molybdenum mononitride (MoN) (space group Pnma), C_i migration, in its equilibrium configuration C kicks out a host N atom and occupies its site by RPBE on rescaled r²SCAN geometries (remark: not checked against measurements; a lower path may have been missed; reaching this path from the most stable site may cost more) → migration barrier for diffusion within the (100) plane (without zero-point energy) 3.35 eV, migration barrier for diffusion within the (100) plane (with zero-point energy from r2SCAN) 3.33 eV